Simulation summary

clean Cu(110), etch step CH3Cl(g) → CH3 (on 2 Cu) + Cl (on 2 Cu) (CH3Cl breaking its C-Cl bond), cell area 1.08 nm² by RPBE//r2SCAN+rVV10 (remark: not checked against measurements; a structure isn't fully relaxed) => activation barrier relative to the adsorbed state 0.87 eV, apparent activation barrier relative to the separated reactants 1.06 eV, backward reaction barrier 2.04 eV, Ea,overall (largest rise from any state to a later one) 1.06 eV
clean W(110), surface W atom (bonded to 10 W, and to Cl of the adsorbate; level with the adsorbate-free surface's top heavy atom; one of 9 alike) beside the adsorbed product of the step MoCl5 → MoCl4* + Cl*, areal coverage of 0.88 per square nanometer by r2SCAN+rVV10 (remark: the product may have lower forms) => minimum bond distance r_min(W–W) 2.68 Å, largest bonded W–W distance 3.16 Å, d(W–Cl_ads) 2.60 Å
amorphous TiO2 with 4.1 OH/nm², reaction Ru(tmm)(CO)3 → Ru(tmm)(CO)2* + CO (Ru(tmm)(CO)3 = tricarbonyl(trimethylenemethane)ruthenium) at a full inhibitor layer of 3-hexyne (bound by hexyne + H* → C6H11*; 2.7 per nm²), 1.46 nm² slab cell, gas phase at 10 Pa by transition-state theory on HSE06-D3(BJ)//r2SCAN+rVV10 (remark: not checked against measurements; no saddle was found; one patch of a glass that a learned potential made; the products lie above the transition state; with estimated vibrations) => log10 γ (γ = reaction probability per collision) at 250 °C -22.7
rock-salt TaC (Fm-3m), Sn on Ta's site by PBEsol (remark: not checked against measurements) => relaxation volume ΔV_rel 4.2 Å3, strain derivative of the formation energy under tensile biaxial strain in the (001) plane -150 meV/%, slope of defect formation energy vs. axial tensile strain, uniaxial stress in the [100] direction -65 meV/%
SiCl3(CH2CH2CH3) + SiH3OH → SiCl2(OSiH3)(CH2CH2CH3) + HCl transition state (gas phase), singlet path; second reactant: a molecular model of a lone silanol, in its smallest model; surface modeled: silica by ωB97X-D3(BJ) => forming H–Cl bond length 1.76 Å, Mayer bond order between the bond-forming H and Cl atoms 0.34
atomic O adlayer on Si-terminated C49-TiSi2(021) (a < c < b), A = 1.36 nm² by rev-vdW-DF2 (remark: the surface itself rearranges; lies above a mixture of thinner and denser layers in rev-vdW-DF2; may be far too high, as forms that rebuild the surface were set aside) => work function at an adsorbate density of 13.3 nm⁻² 5.53 eV, average Bader charge per adsorbate at a coverage of 13.3 nm⁻² -1.52 e
the reaction AlH(Me-amd)* → AlH* + Me-amd* on Al/Sc-terminated Al3Sc(111), Me-amd: N,N'-dimethylacetamidinate by rev-vdW-DF2 (remark: this method missed its lab check; DFT didn't follow the whole path) => intrinsic activation energy of the surface step, from the adsorbed reactant 0.57 eV
organosilicate glass (SiCOH) with one methyl group to each Si (modelled as Si22C22O33H66), reaction Si-O + H2 → Si-H + H-O of one molecule with one Si-O bond, at one 1.64 Å bond picked as typical, with the attacked Si bonded to 2 O and 2 C, and the leaving O to 2 Si at an angle of 149° to the bond, with the molecule beside it, before it reacts by r2SCAN+rVV10 (remark: the glass is a bond-switching model) => Si–O distance (attacked atom to leaving atom) 1.63 Å, d(Si–H) between the attacked atom and the attacking atom from the molecule 4.17 Å, H(attacking)–H(transferred) distance 0.74 Å, distance between the leaving-group oxygen and the transferring hydrogen 3.19 Å
free-standing (100) slab of nonpolar orthorhombic (Pbcn) ZrO2 with 6 cation layers, planes indexed in a 5.0 Å × 5.6 Å × 5.2 Å cell, no surface passivation, after in-plane cell relaxation, using pre-relaxation areas by HSE06 on r2SCAN+rVV10 geometries (remark: not checked against measurements) => relative energy of the parent bulk polymorph, referenced to bulk monoclinic P21/c 112.1 meV per cation
alpha-quartz SiO2 (P3221, no. 154), As–B defect pair (As_Si–B_Si), charge 0, atom: As with 4 O at 1.64 to 1.71 Å, part of the defect by PBEsol ΔSCF on r2SCAN geometries (remark: such values missed their lab check) => As 3d XPS chemical shift vs. As on the Si site (q = +1) -1.49 eV
breakdown of Al(CH3)Cl already adsorbed on molybdenum (110) into AlCl* and CH3* by harmonic transition-state theory on RPBE//rev-vdW-DF2 (remark: a pose with a barely broken bond is lower) => lg(k_fwd/s⁻¹) at 200 °C 5.7, lg(k_fwd/s⁻¹) at 300 °C 6.8, lg(k_fwd/s⁻¹) at 400 °C 7.5
WS2 bilayer in the fully eclipsed AA configuration (AbA AbA), P = 8 GPa along the layer normal, ABC notation starting at the bottom, uppercase for anion sites by rev-vdW-DF2 (remark: not checked against measurements; sensitive to the choice of valence shells) => enthalpy relative to AbA BcB stacking 315.37 meV per unit cell, van der Waals gap (distance between facing atomic planes) 3.128 Å
gaseous BiF2, name: bismuth difluoride by r2SCAN-D4//ωB97X-D3(BJ) (remark: not checked against measurements) => IP_vert 8.80 eV, first adiabatic ionization energy 8.73 eV, vertical electron affinity (VEA) 1.43 eV
lanthanum- and cerium-doped Pca2_1 Hf0.5Zr0.5O2 with the two dopants on 12.5% and 6.25% of the cation sites respectively and 3.12% of the O sites vacant for charge compensation, σ = 0, single SQS configuration, Hf13Zr13La4Ce2O62 by LDA (remark: not checked against measurements; the polar phase is strongly distorted) => arithmetic mean of the Voigt and Reuss bulk moduli 217 GPa, GH 91 GPa
(0001) graphite surface, one impact of a neutral 5 eV Ar atom, target at 0 K, bombarded at 45° to the normal, line of incidence 2.00 and 1.01 Å from two C atoms in the top surface plane, when the incident particle experiences the largest force by r2SCAN (remark: not checked against measurements; one trajectory, not a mean) => potential energy relative to the slab at rest and the projectile at infinity 1.92 eV
isolated system of one neutral phosphorus atom and one neutral tantalum atom, lowest-lying state found, unrestricted orbitals by scalar-relativistic r2SCAN => expectation value of the S² operator with the atoms 1.2 Å apart 2.42, expectation value of the S² operator with the atoms 1.3 Å apart 6.01, expectation value of the S² operator with the atoms 1.4 Å apart 6.02, expectation value of the S² operator with the atoms 1.5 Å apart 0.83, expectation value of the S² operator with the atoms 1.6 Å apart 0.80, expectation value of the S² operator with the atoms 1.8 Å apart 0.82
W(CO)6 adsorbate on a bare α-Al2O3(0001) slab, not dissociated, surface concentration 0.73E14 cm-2 by r2SCAN+rVV10 => sum of the net atomic Bader charges over the adsorbate -0.04 e, vacuum level shift ΔE_vac due to adsorption -1.40 eV
hydroxylated monoclinic HfO2(-111), with 2.3 terminal OH and 2.3 bridging OH per nm², surface O atom (bonded to 3 Hf; 1.2 Å below the surface's top heavy atom; one of 3 alike) by PBEsol ΔSCF on r2SCAN+rVV10 geometries (remark: its lab check passed, but had no case like this) => O 1s BE (vs. E_vac, one-point calibration to experiment) 535.28 eV, O 1s chemical shift referenced to the substrate's own O 1s line -0.07 eV
gaseous Ir(EtCp), name: (ethylcyclopentadienyl)iridium by ωB97M-V//ωB97X-D3(BJ) => triplet-to-singlet electronic energy change 0.39 eV
TiO2 (rutile phase, 8-f.u. supercell, 1 Ti replaced with Sn), (001) film at -2% biaxial strain, space group Immm, the ideal rutile cell's axes a ≤ b by LDA (remark: the same calculation in PBEsol on the r2SCAN+rVV10 structure missed its lab check; functionals give different space groups) => ε∞ along a 7.06, ε∞ along b 7.06, clamped-ion dielectric constant in the c direction 8.05
CH2CC(ads) → CHCC(ads) + H(ads) on the Co(0001) surface by RPBE//rev-vdW-DF2 (remark: not checked against measurements) => ΔE of reaction with adsorbates at infinite separation 0.33 eV
pristine (100) surface of TiN, bis(ethylcyclopentadienyl)ruthenium adsorbed on a full inhibitor layer of dichlorodimethylsilane (bound by SiMe2Cl2 → SiC2H6Cl* + Cl*; 1.7 per nm²), less one molecule per cell,, supercell area of 1.78 nm² by rev-vdW-DF2//r2SCAN+rVV10 (remark: not checked against measurements) => molecular ΔE_ads (negative for binding) -1.20 eV
amorphous InGaZnO4 of low density (4.75 g/cm³), O atom (bonded to 3 In at 2.01 to 2.11 Å), defect-free, quenched sample 6 by r2SCAN with semicore states (remark: such values missed their lab check; a learned potential made the glass) => ¹⁷O quadrupolar coupling constant C_Q 4.93 MHz
the aqueous cleavage of the Si-O bond of Si(OH)3-OAl(OH)3⁻ (a cluster model of a silicate of Al) by HF with H3O⁺, 3 further explicit waters, etchant at 1 mol/L, its parts already together, associative path by ωB97M-V/C-PCM//B3LYP-D4 (remark: this method missed its lab check; the change with temperature is unreliable; the metal has fewer neighbors than in many solids, so may react far more easily than its film; the metal may hold too few waters; forms with a further bridge, which can be much lower, were left out) => log10 of the pseudo-first-order Eyring rate constant per bond in s⁻¹ at 80 °C and 1 mol/L preassociated etchant 3.5
gas-phase dissociative ionization e⁻ + Si(tBu)Cl3 → SiCl3 + tBu⁺ + 2 e⁻ by PBE0-D3(BJ)//ωB97X-D3(BJ) (remark: not checked against measurements) => thermodynamic threshold energy at 0 K 10.18 eV
gaseous GeFBr2, name: dibromofluorogermyl radical by binary-encounter-Bethe (BEB) theory on Hartree-Fock orbitals with an ωB97M-V threshold (remark: not checked against measurements) => maximum total EI cross section 11.1 Å², incident electron energy at maximum ionization cross section 69 eV
180° domain wall on (010) in polar orthorhombic (Pca21) Hf0.5Zr0.5O2, with the tetragonal pattern reversed and the polar layers in register, which is locally Pbca, cations ordered in planes that alternate along c, at -1% biaxial strain across the polar axis by r2SCAN+rVV10 => mean Hf bond length in the bulk-like region of a domain 2.135 Å, mean Zr bond length in the bulk-like region of a domain 2.150 Å, average length of the bonds formed by Hf at the domain boundary 2.133 Å, average length of the bonds formed by Zr at the domain boundary 2.149 Å, Hf mean bond length (moving domain wall, transition state) 2.123 Å, Zr mean bond length (moving domain wall, transition state) 2.138 Å
a shorted capacitor of tetragonal (P4mm) PbTiO3 (001) between RuO2-ended SrRuO3(001) electrodes, 17 cation planes thick, ending in PbO, cubic perovskite SrRuO3 strained to fit the film, abrupt single-domain model, with Sr in place of all the outermost cations at its top interface, polarized away from the top interface, at the interface that the polarization points away from by r2SCAN+rVV10 (remark: not checked against measurements) => areal density of contacts between oxygen in the film and ruthenium in the electrode 6.6 per nm², shortest contact distance between film O and electrode Ru atoms 1.92 Å, mean separation of film O and electrode Ru atoms in contact across the interface 1.92 Å, areal density of contacts between strontium in the film and oxygen in the electrode 26.6 per nm², shortest contact distance between film Sr and electrode O atoms 2.95 Å, mean separation of film Sr and electrode O atoms in contact across the interface 2.95 Å
monoclinic HfO2, space group P21/c, with Ti substituted on 9.38% of the cation sublattice, σ = 0, single SQS configuration, Hf29Ti3O64 by r2SCAN => εr^S (static, mean) 19.4, ε_min^S (static, smallest principal value) 15.4, intermediate principal low-frequency dielectric constant at constant strain, ionic plus electronic 20.1, largest principal low-frequency dielectric constant, clamped (fixed strain) 22.5
Si(OCH3)3(CH2CH2CH3) + Si(NH2)4 → Si(NH2)(OCH3)2(CH2CH2CH3) + Si(NH2)3(OCH3) transition state (gas phase), singlet path, step 1 of 2; second reactant: a molecular model of an amino group; surface modeled: silicon nitride by ωB97X-D3(BJ) => separation of the silicon and oxygen atoms between which the reaction forms a bond 2.18 Å, Mayer bond order of the Si–O bond formed in the reaction 0.30
gas-phase abstraction Rh(Me-amd)(CO)2 + H → Rh(CH3NC(CH3)NCH2)(CO)2 + H2, Me-amd: N,N'-dimethylacetamidinate by PW6B95-D3(BJ)//ωB97X-D3(BJ) (remark: the same calculation in ωB97M-V missed its lab check on transition metals' reaction enthalpies) => enthalpy of reaction at 298 K -81.7 kJ/mol
HfN (Fm-3m, no. 225), Mn diffusion by exchange with a vacancy, N-site species + V_N pair, chemical-potential range cut off by elemental precipitation or spontaneous vacancies, stability against other compounds not imposed by RPBE on r2SCAN geometries (remark: the same calculation in r2SCAN missed its lab check; diffusion in real samples may be far faster) => activation energy for diffusion including vacancy formation in the hafnium-rich limit 2.06 eV, activation energy for diffusion including vacancy formation in the nitrogen-rich limit 2.82 eV